DFT results

compound, functional, "dTS(Cu-C), breaking bond [angstrom]", modulus of the imaginary harmonic frequency of the transition structure on a rigid slab [cm^-1], net charge on the adsorbate at the saddle point (Bader partitioning) [e], change in forward activation energy on including zero-point energy [eV]
the reaction Cu(C2H5)* → Cu* + C2H5* on Cu(111), rev-vdW-DF2, 2.75, 43, -0.14, -0.03